* otherwise H-covered Si(001)-(2×1) with SB steps (rebonded), reaction Ge2H6(g) → GeH3* + GeH3* (dissociative adsorption) at the two atoms of the upper terrace's last dimer (bare Si and bare Si), 4.73 nm² surface cell: transition-state theory on HSE06-D3(BJ)//r2SCAN+rVV10 (remark: r2SCAN+rVV10 missed its lab check on barriers) log10 of the rate in s⁻¹ per unoccupied site for gas-phase reactant at 1 Torr crossing the barrier at 400 °C 1.0, log10 of the rate in s⁻¹ per unoccupied site for gas-phase reactant at 1 Torr crossing the barrier at 600 °C 1.2, log10 of the rate in s⁻¹ per unoccupied site for gas-phase reactant at 1 Torr crossing the barrier at 800 °C 1.3, log10 of the rate in s⁻¹ per unoccupied site for gas-phase reactant at 1 Torr crossing the barrier at 1000 °C 1.4, log10 k (s⁻¹) for barrier crossing from the adsorbed state, 400 °C 8.6, log10 k (s⁻¹) for barrier crossing from the adsorbed state, 600 °C 9.5
* bare TiN(100), O atom (in OH; bonded to H, and to Ti of the surface; donating an H bond to O) of reacted MeSO3H (split into CH3O2S (on Ti) and OH (on Ti)), coverage 0.86 per nm²: r2SCAN on r2SCAN+rVV10 geometries (remark: other products may be lower) ground-state Bader charge of O -1.19 e, net Bader charge of the core-ionized oxygen atom, core-hole charge included -0.89 e, increase in the adsorbate's Bader electron population with the core hole (an overestimate of the charge transfer) 0.45
* interstitial O in a stack of orthorhombic Hf0.5Zr0.5O2 between TiN(111) electrodes with 5.6 more O per nm², 5.5 Å from the electrode's outer plane at interface 1, in the orthorhombic Hf0.5Zr0.5O2, 6.3×10¹³ per cm²: LAK (remark: one site in one model; only one void was searched; not checked against measurements) formation energy with the electron reservoir at the electrode Fermi level and O2 molecules as the atomic reservoir -4.11 eV
* aqueous [Ta(NO2)(OH)4(H2O)], distorted octahedral, singlet, ligand bound by 1 O; ligand, in any protonation state: nitrite: ωB97M-V/SMD//B3LYP-D4 with no outer waters IAO net charge q(Ta) 2.00 e, IAO fragment charge of the NO2 ligand -0.68 e, average OH ligand charge (IAO) -0.38 e, intrinsic atomic orbital (IAO) charge of the aqua ligand 0.19 e, intrinsic atomic orbital (IAO) charge of the most positive hydrogen 0.443 e
* bare tungsten(110), bis(ethylbenzene)molybdenum adsorbed on a full inhibitor layer of acetylacetone (enol) (bound by Hacac → C5H7O2* + ½ H2; 2.7 per nm²), 1.48 nm² supercell: r2SCAN+rVV10 minimum distance between hydrogen atoms of the molecule and hydrogen atoms of the inhibitors 2.21 Å, z-position of the precursor Mo relative to the top heavy atom of the undisturbed layer 3.7 Å, net Bader charge of the adsorbed molecule 0.15 e
* gas-phase reaction CrO2(OiPr)2 → CrO2H(OiPr) + Me2CO: ωB97M(2)//PBE0-D3(BJ) (remark: not checked against measurements) ΔH‡_298K for a single step 181.4 kJ/mol
* surface Ru vacancy on Ru/Si-terminated RuSi(110) (CsCl structure), non-reconstructed surface: GGA-PBEsol (remark: not checked against measurements) E_f^eff at 300 °C (relative to stoichiometric bulk) 0.41 eV
* product complex of the gas-phase ligand exchange MoO2(acac)2 + AlH3 → MoH(O)2(acac) + AlH2(acac), singlet; acac: acetylacetonate: ωB97X-V Hirshfeld group charge Q of the atoms originating from the first reactant 0.05 e
* gaseous MoCl5⁻, triplet, anion of: molybdenum pentachloride: ωB97M-V//ωB97X-D3(BJ) (remark: the singlet is spin-contaminated, so the true gap is probably about twice this) singlet–triplet electronic energy gap (E_S − E_T) 0.36 eV
* amorphous SiO2 surface bearing 4.1 OH per square nanometer, etch step (*O)2SiF2 + CF2(g) → (*O)SiF2-CF2-*O (CF2 inserting into the Si-O back bond; once the site has reacted with 1 HF), initial bonds (Å) of one Si at the site: F 1.57, F 1.58, O 1.59, O 1.61, bond broken: 1.61 Å, cell area: 1.45 nm²: HSE06-D3(BJ)//r2SCAN+rVV10 with a CCSD(T) cluster correction (remark: r2SCAN+rVV10 missed its lab check on barriers; one patch of a glass that a learned potential made; one site of one small amorphous model; the surface is metastable, as it has a lower form) forward barrier from the adsorbed state 0.97 eV, energy of the transition state with respect to the infinitely separated reactants 0.62 eV, back-reaction barrier 1.25 eV
* the gas-phase dissociative electron attachment e⁻ + SiHCl2Br → SiHCl2 + Br⁻: CCSD(T)//ωB97X-D3(BJ) (remark: not checked against measurements) thermochemical threshold at 0 K 0.70 eV
* gaseous SbCl2(SH), name: dichloro(sulfanyl)antimony: ωB97M-V//ωB97X-D3(BJ) ΔE_relax (cation, neutral geometry → cation geometry) -0.50 eV, change in anion energy upon geometry optimization from the neutral structure -1.68 eV
* Zn at the coincidence interface of Cu(111) with cubic (3C) SiC(111) terminated by Si, solute coverage 1 atom per 0.72 nm², 13:9 coincidence cell, 13.9° rotation, SiC strained -1.4% and -1.4%: RPBE (remark: the same calculation in r2SCAN missed its lab check; an idealized interface, with no sites tried inside the SiC; the conductor would break within itself first; includes a transfer of charge that parted faces wouldn't have) Rice-Wang change in cleavage work per impurity atom (negative when embrittling), impurity left on the SiC side of the cleaved interface -0.80 eV
* self-adatom on the (11-21) surface of hexagonal close-packed ruthenium, bulk-truncated surface, enlarged supercell with 140 sites: GGA-PBEsol (remark: the same calculation in r2SCAN missed its lab check; this ideal face wouldn't be stable in equilibrium) migration barrier along [1-10] 1.13 eV, E_m (⊥ [1-10]) 1.13 eV
* gas-phase reaction ScCp2(OMe) → ScCp2 + OMe: a collision-limit estimate on CCSD(T)//PBE0-D3(BJ) (remark: not checked against measurements) log10 of the upper-bound first-order rate constant (s⁻¹) in the high-pressure limit at 200 °C -31.2, log10 of the upper-bound first-order rate constant (s⁻¹) in the high-pressure limit at 300 °C -22.5, log10 of the upper-bound first-order rate constant (s⁻¹) in the high-pressure limit at 400 °C -16.3
* surface reaction CH3O_ads → HCHO_ads + H_ads on single-crystal Ir(211): optB88-vdW//rev-vdW-DF2 (remark: not checked against measurements) reaction energy with each species adsorbed separately -0.39 eV
* non-crystalline In–Ga–Zn oxide with [In]:[Ga]:[Zn] = 1:3:6, O atom (bonded to 1 In, 1 Ga and 2 Zn; 3.59 Å from the defect) at an O vacancy holding two H (charge 0; as two H on metals; the missing O was bonded to 1 In, 1 Ga and 2 Zn; nearest metals Ga at 1.8 Å, Zn at 1.8 Å, Zn at 2.5 Å, In at 2.9 Å and Zn at 3.5 Å): HSE06 on r2SCAN geometries (remark: such values missed their lab check; a learned potential made the glass; includes a lasting rearrangement of the glass) ¹⁷O quadrupolar coupling constant C_Q 3.28 MHz
* O_1 on Pd(111): transition-state theory on PBEsol (remark: the same calculation in r2SCAN+rVV10 missed its lab check on barriers) Γ_hop per path in the easiest direction at 25 °C 480 s⁻¹, Γ_hop per path in the easiest direction at 100 °C 56000 s⁻¹, Γ_hop per path in the easiest direction at 250 °C 1.3e+07 s⁻¹, Γ_hop per path in the easiest direction at 400 °C 2.5e+08 s⁻¹
* dissociative electron attachment to gas-phase As(SH) giving SH⁻ and As: r2SCAN-D4//ωB97X-D3(BJ) (remark: not checked against measurements) thermochemical threshold at 0 K 0.41 eV
* [Co(CH2N5)(H2O)5]⁺(aq) + CH2N5⁻(aq) ⇌ [Co(CH2N5)2(H2O)4](aq) + H2O, ligand, in any protonation state: 5-aminotetrazolate: PBE0-D3(BJ)/SMD//B3LYP-D4 with 12 explicit outer waters (remark: the same calculation in ωB97M-V/SMD missed its lab check; the method's mean absolute error on like measurements is 2.2 log units) common logarithm of the equilibrium binding constant at 25 °C -0.3
* amorphous Ga-Zn mixed oxide with a molar Ga-to-Zn ratio of 1:5, O atom (bonded to 4 Zn; 3.81 Å from the defect) at an O vacancy (charge 0; the missing O was bonded to 4 Zn; nearest metals Zn at 1.5 Å, Zn at 1.6 Å, Zn at 2.3 Å, Zn at 2.4 Å and Zn at 3.6 Å): r²SCAN (remark: not checked against measurements; a learned potential made the glass; with the core hole its sign may differ) O 1s BE shift (initial state only) vs. mean O BE of the defect-free film 0.10 eV, change in the atom's initial-state O 1s binding energy on introducing the defect -0.37 eV
* non-crystalline In–Ga–Zn oxide with [In]:[Ga]:[Zn] = 1:3:2, O atom (bonded to 1 In and 2 Ga; 2.81 Å from the defect) at interstitial H (charge -1; as a hydroxyl; nearest metals Ga at 2.4 Å, Zn at 2.5 Å, In at 3.1 Å, Ga at 3.4 Å and Zn at 3.7 Å): LAK on r2SCAN geometries (remark: such values missed their lab check; a learned potential made the glass; it may ionize in a larger cell; metals trap two of the electrons, and in HSE06 such forms are almost never as stable as charge +1) ¹⁷O quadrupolar coupling constant C_Q 3.85 MHz
* surface step MoO2(acac)* → MoO2* + acac* on the Mo(110) surface, acac: acetylacetonate: harmonic transition-state theory on optB88-vdW//rev-vdW-DF2 (remark: the same calculation in rev-vdW-DF2 missed its lab check on barriers; the barrier may be too low, as DFT didn't follow the whole path; an earlier saddle may be higher) log10(k_1/s⁻¹), forward step, T = 200 °C 7.4, log10(k_1/s⁻¹), forward step, T = 300 °C 8.6, log10(k_1/s⁻¹), forward step, T = 400 °C 9.5, log10 of the reverse rate constant in s⁻¹ at 300 °C, per site at unit coverages 3.9
* amorphous In-Ga mixed oxide with a molar In-to-Ga ratio of 3:1, O atom (bonded to 2 In and 1 Ga; to 3 In and 1 Ga without the defect; 1.84 Å from the defect) at interstitial H (charge +1; as a hydroxyl; nearest metals In at 2.4 Å, Ga at 2.7 Å, In at 2.7 Å, In at 2.8 Å and In at 2.9 Å): LAK on r2SCAN geometries (remark: such values missed their lab check; a learned potential made the glass) ¹⁷O quadrupolar coupling constant C_Q -3.54 MHz